Simulation summary

[optB86b-vdW] cubic SnNb3: magnetic moment = 0.00 μB/atom
[RPBE] WTe2 (Pmn21) (remark: it relaxed far from the starting structure): magnetic moment = 0.00 μB/atom
[vdW-DF3-opt2] MoF5 (C2/m): magnetic moment = 0.00 μB/atom
[rev-vdW-DF2] double perovskite WNiBa2O6 (remark: in its own antiferromagnetic order): magnetic moment = 0.00 μB/atom